First-principles data

## Mg<sub>3</sub>HfTi<sub>2</sub>N<sub>6</sub> (#12)
optPBE-vdW results
atomic volume: 10.5 Å³ per atom

## Pt<sub>2</sub>AgGa<sub>2</sub> (#164)
AM05 results
atomic volume: 17.0 Å³ per atom

## TiCuZnSn (#47)
HSE06 results
atomic volume: 16.1 Å³ per atom

## Cs<sub>2</sub>AuI (#166)
HSE06 results
atomic volume: 56.1 Å³ per atom

## Ba2SnF8 (C2/m)
r2SCAN+D3(BJ)-ATM results
atomic volume: 18.2 Å³ per atom

## Hf<sub>2</sub>TiN<sub>3</sub> (#71)
LDA results
atomic volume: 10.5 Å³ per atom

## ordered Sn<sub>0.375</sub>Ge<sub>0.625</sub> (#115), (110) biaxial strain, ε = -0.75%
PBEsol results
atomic volume: 26.9 Å³ per atom

## CdIn2GeN4 (I-42m)
r2SCAN+rVV10+SOC results
atomic volume: 14.2 Å³ per atom